{"formula": "full-Heusler SnRu2Mn(1 1 0) surface", "case": "4.3 Å thick", "xc": "r2SCAN+rVV10", "remark": "not the ground state; doubtful", "D(E) averaged from about 0.2 eV below to about 0.2 eV above EF [states/eV per atom]": 0.793, "spin polarization near EF [%]": 37.76, "highest spin moment of any atom [Bohr magnetons]": 4.058}
{"formula": "Al2AuPtCa(1 0 0) surface", "sg": "P4/nmm, #129", "case": "6.4 Å thick", "xc": "r2SCAN+SOC", "remark": "doubtful: it includes the strain energy of another functional's geometry", "γ_surf [J/m^2]": 1.11}
{"formula": "Ga2CaO4", "sg": "Fd-3m, #227", "case": "neutral V_Ga center, 28-atom supercell, elemental reference states", "xc": "r2SCAN", "formation energy [eV]": 9.30}
{"formula": "ZnPtSrBa", "sg": "R3m, #160", "xc": "r2SCAN", "remark": "doubtful", "Fermi-surface average of vF [10⁵ m/s]": 3.404}